clean hexagonal La2O3(0001), surface O atom (bonded to La, and to Mo of the adsorbate; 1.8 Å above the adsorbate-free surface's top heavy atom) beside the adsorbed product of the step MoO2Cl2 → MoO2Cl* + Cl*, 0.83 nm⁻² coverage
functional: r2SCAN+rVV10
remark: the product may have lower forms
bond length O-La: 2.44 Å
bond length O-Mo (to the adsorbate): 1.76 Å